Calculated properties

Calculations on adsorbed CHCHO on Rh(111) with rev-vdW-DF2 yield a shortest C-Rh distance (adsorbate C, surface Rh) of 2.09 Å, a shortest O-Rh distance (adsorbate O, surface Rh) of 2.07 Å, a longest C–H bond in the adsorbed species of 1.11 Å, an intramolecular C–C bond length of the adsorbed species of 1.43 Å and a C-O bond length of the adsorbed species of 1.27 Å.